Simulation summary

GaAl4P3As2 [Imm2, no. 44] was studied in PET-MAD-S 1.6 (machine-learned potential), where its Debye temperature (elastic) equals 439.1 K.

Cs3RbWSeO6 [P3, no. 143] was studied in PET-OMat-S+D3(BJ) (machine-learned potential), where its Debye temperature (elastic) equals 135.4 K.

Within PET-MAD-S 1.6 (machine-learned potential), CuAg3 [Pm-3m, no. 221] is found to have a Debye temperature (elastic) of 280.2 K.

SrLi3 [Fm-3m] was studied in PET-OMAD-S (machine-learned potential), where its Debye temperature (elastic) equals 94.74 K.

PbGeBi2Te5 [P1, no. 1] was studied in PET-OMAD-S (machine-learned potential), where its Debye temperature (elastic) equals 149.9 K.

Cs6OBrCl3 [R-3c] was studied in PBEsol, where its Debye temperature (elastic) equals 124.8 K.

CdAuP3 [C2/m, no. 12] was studied in SevenNet-l3i5 (machine-learned potential), where its Debye temperature (elastic) equals 176.9 K.

Within PET-MAD-S 1.6+D3(BJ) (machine-learned potential), Ca2SeS [P4/mmm] is found to have a Debye temperature (elastic) of 394.3 K.